Crystal; Space group; System; Functional; Remark; Result
Cu6AlGa; P-6m2; -; GGA-PBEsol; -; "lowest zone-centre optic mode frequency (negative when imaginary) 115.1 1/cm; basal-plane ρ_e-ph at 300 K 5.364 μΩ-cm; c-axis ρ_e-ph at 300 K 3.730 μΩ-cm; λ 0.271; mean free path l_e of conduction electrons at 300 K 18.06 nm"
tetragonal CuMgP; P4/nmm, No. 129; -; r²SCAN; -; lowest zone-centre optic mode frequency (negative when imaginary) 99.98 1/cm
tetragonal zircon BiVO4; I41/amd; +0.8% uniaxial strain along [100]; PBE0; -; lowest zone-centre optic mode frequency (negative when imaginary) 36.29 1/cm
cubic TiZnF6; Fm-3m, No. 225; -3% isotropic strain within the (001) plane; GGA-PBEsol; -; "lowest zone-centre optic mode frequency (negative when imaginary) -110.4 1/cm; ε_∞ (isotropic average) 2.533; directionally averaged long-wavelength refractive index 1.592; signed birefringence (n_ε − n_ω) 0.005"
tetragonal Zn2CuHf3; P4/mmm, No. 123; -; MACE-MPA-0 (machine-learned potential); -; lowest zone-centre optic mode frequency (negative when imaginary) 70.88 1/cm
trigonal Nb5TaS6; P-31m, No. 162; (0001) biaxial strain, ε_∥ = +3%, ε_⊥ = 0; GGA-PBEsol; -; lowest zone-centre optic mode frequency (negative when imaginary) 87.64 1/cm
orthorhombic Lu3LaO6; Pmn21, No. 31; -; GGA-PBEsol; -; "lowest zone-centre optic mode frequency (negative when imaginary) 49.71 1/cm; ε_∞ (isotropic average) 5.051; directionally averaged long-wavelength refractive index 2.247"
NaGaSe2; R-3m; -; vdW-DF-C09; -; lowest zone-centre optic mode frequency (negative when imaginary) 84.77 1/cm
tetragonal GaAgAuPd; I-4m2, No. 119; -; r²SCAN; -; lowest zone-centre optic mode frequency (negative when imaginary) 71.14 1/cm
monoclinic Lu2LaF3At6; Cm, No. 8; -; rVV10; -; lowest zone-centre optic mode frequency (negative when imaginary) 47.18 1/cm
monoclinic CoCa3C4; C2/m, No. 12; -1% isotropic strain within the (100) plane; PET-OMat-S (machine-learned potential); doubtful: it relaxed to a cell whose proportions differ from the given one's by over 8%; lowest zone-centre optic mode frequency (negative when imaginary) 99.94 1/cm
tetragonal GaInAg2Te4; I-42m, No. 121; -; r²SCAN; -; "lowest zone-centre optic mode frequency (negative when imaginary) 31.81 1/cm; lattice thermal conductivity (κ_xx + κ_yy + κ_zz)/3 at 300 K 1.978 W m-1 K-1; κ_L perpendicular to c at 300 K 2.136 W m-1 K-1; lattice thermal conductivity κ_L along c at 300 K 1.662 W m-1 K-1; Tr(κ_L)/3 at 300 K with zero isotopic mass variance 1.990 W m-1 K-1"
cubic AgPtY2; Fm-3m, No. 225; -; WC; -; lowest zone-centre optic mode frequency (negative when imaginary) 53.00 1/cm
monoclinic Ga3InAs3N; Pm, No. 6; +1.2% uniaxial deformation along [001]; PET-MAD-S 1.6 (machine-learned potential); -; lowest zone-centre optic mode frequency (negative when imaginary) 60.80 1/cm
Fr2KBiH2F4; I4/mmm; -; r²SCAN+D3(BJ); -; "lowest zone-centre optic mode frequency (negative when imaginary) -29.51 1/cm; ε_∞ (isotropic average) 2.914; directionally averaged long-wavelength refractive index 1.707; signed birefringence (n_ε − n_ω) 0.186"
orthorhombic SnSi3; Imm2, No. 44; uniaxially strained by +1.6% along [001], zero transverse strain; GFN1-xTB (tight binding); -; lowest zone-centre optic mode frequency (negative when imaginary) 39.15 1/cm
tetragonal AgCaSi3; I4mm, No. 107; -; SevenNet-0 (machine-learned potential); doubtful: it relaxed to a cell whose proportions differ from the given one's by over 8%; lowest zone-centre optic mode frequency (negative when imaginary) -53.26 1/cm
Cs2Sb2STe2Se; P1; -; GGA-PBEsol; -; "lowest zone-centre optic mode frequency (negative when imaginary) 15.56 1/cm; ε_∞ (isotropic average) 6.846; directionally averaged long-wavelength refractive index 2.616"
monoclinic K4CsH5; C2/m, No. 12; -; MACE-MPA-0 (machine-learned potential); -; lowest zone-centre optic mode frequency (negative when imaginary) 52.66 1/cm
rhombohedral PbB2SnO6; R-3, No. 148; uniaxially strained by +3% along [0001], zero transverse strain; GGA-PBEsol; -; "lowest zone-centre optic mode frequency (negative when imaginary) 76.42 1/cm; ε_∞ (isotropic average) 4.031; directionally averaged long-wavelength refractive index 2.008; signed birefringence (n_ε − n_ω) -0.089"
tetragonal CaCs2H2F2; I4/mmm, No. 139; under an applied pressure of 2 GPa; BEEF-vdW; -; lowest zone-centre optic mode frequency (negative when imaginary) 52.34 1/cm
tetragonal AgPN2; I-42d, No. 122; under an applied pressure of 4 GPa; r²SCAN; -; "lowest zone-centre optic mode frequency (negative when imaginary) 101.6 1/cm; ε_∞ (isotropic average) 5.504; directionally averaged long-wavelength refractive index 2.346; signed birefringence (n_ε − n_ω) -0.058"
rhombohedral Sn3Cd5Se8; R-3m, No. 166; -3% isotropic strain within the (0001) plane; GGA-PBEsol; -; lowest zone-centre optic mode frequency (negative when imaginary) 37.79 1/cm
rhombohedral HfSrO3; R-3, No. 148; (0001) biaxial strain, ε_∥ = +2%, ε_⊥ = 0; r²SCAN; -; "lowest zone-centre optic mode frequency (negative when imaginary) 109.0 1/cm; ε_∞ (isotropic average) 3.616; directionally averaged long-wavelength refractive index 1.902; signed birefringence (n_ε − n_ω) -0.103"